Task: estimate the PBEsol result for NbIr$_{2}$Al$_{5}$ in I4/mmm, No. 139 (at the lattice parameters of NbNi$_{2}$Al$_{5}$).
Answer: bulk modulus 227 GPa

Task: estimate the PBEsol result for La2YAg in I4/mmm.
Answer: heat of formation -0.1 eV atom⁻¹

Task: estimate the PBEsol+DMFT result for TaRu$_{2}$P$_{2}$ in P$\bar{3}$m1, No. 164.
Answer: calculated band gap 0.0 eV

Q: What does SCAN+rVV10 give for C$_{16}$H$_{4}$Cl$_{4}$N$_{4}$ in P$\bar{1}$, No. 2 (at p = 1.5 GPa)?
A: The calculated minimum direct energy gap is 1.752 eV.

Q: What does r2SCAN give for Ni5Cu7 in P3m1 (+1.2% biaxial strain in the (0001) plane)?
A: The N(E) within ~0.4 eV of E$_{F}$ is 0.734 states/eV per atom and the largest atomic spin magnetic moment is 0.672 Bohr magnetons.

Task: estimate the HSE06 result for ordered LaTa$_{0.5}$Nb$_{0.5}$N$_{2}$O in Pm, No. 6.
Answer: V/N 13 A^3/atom

Task: estimate the RS-DDH result for C$_{22}$H$_{25}$Br$_{2}$NO$_{2}$S$_{2}$Ge in P$\bar{1}$, No. 2.
Answer: calculated band gap 3.5 eV

Task: estimate the PET-MAD-S 1.6 (machine-learned potential) result for Ta6CuP2 in P-62m.
Answer: V/N 16 A^3/atom